Calculated properties

r2SCAN run on F at the bcc W Σ13 (510)[001] symmetric tilt boundary, replacing W at the most open boundary site, coverage of one solute atom per 0.77 nm² (remark: this method missed its lab check; the solute relaxes over 1 Å off that site) finished: ΔE_seg (bulk W substitutional reference, negative = exothermic segregation) = -1.64 eV